DFT results

Sr2LiCuP2 (Pmm2) by r2SCAN+SOC (remark: doubtful: it includes the strain energy of another functional's geometry) -> formation energy from the elements -1.00 eV atom⁻¹
SrCaTi4O10 (P1) by hybrid DFT (HSE06) -> unit-cell edge length a 5.683 angstrom, lattice constant b 5.711 angstrom, c lattice constant 7.364 angstrom, ρ 3.806 g/cm^3, mean nearest-neighbour distance 1.868 angstrom, minimum first-shell coordination distance d_min of Ti 1.764 angstrom
trigonal BaFeCoO6 (P312, trigonal), under 1.5 GPa by DFT (r2SCAN) -> cell volume per atom 13.1 A^3/atom
Sn3CdO4 (Amm2) by r2SCAN+rVV10 -> cell volume per atom 16.8 A^3/atom